Calculated properties

crystal & space group & case & functional & remark & heat of solution from its element [eV] \\
\hline
SrNiGe3 & I4mm & dilute Ag solute & r2SCAN & it replaces Ni; with a chemical potential of -0.6 eV for the replaced atom & 0.38 \\
D022 TiAl3 & I4/mmm & dilute Fe solute & r2SCAN & it replaces Ti; with a chemical potential of -1.72 eV for the replaced atom & -0.29 \\
Ge2V & P6_222 & isolated P solute atom & r2SCAN & it replaces Ge; with a chemical potential of 0.0 eV for the replaced atom & -0.37 \\
PtSiZr & Pnma & isolated As solute atom & r2SCAN & it replaces Si; with a chemical potential of -1.29 eV for the replaced atom & -0.74 \\